Computed values

Formula  Symmetry  Theory  Screening wave vector [Å⁻¹]
LaY2BiTa2O12  #15  a fit to the RPA's screening (on r2SCAN's bands)  1.41